Calculated properties

## one boron atom introduced into the amorphous TiSi structure, in one cell, at the most stable site, with nearby atoms Si 2.06, Si 2.08, Ti 2.19, Ti 2.26, Ti 2.27, Ti 2.37, Ti 2.38 Å away
r2SCAN meta-GGA results
remark: a learned potential made the glass
vibrational frequency ν$_{min}$ of B (lowest of 3 modes, fixed host): 490 cm⁻¹
B vibrational frequency (host atoms fixed, middle of three modes): 550 cm⁻¹
boron vibrational wavenumber in the fixed host (highest of three modes): 633 cm⁻¹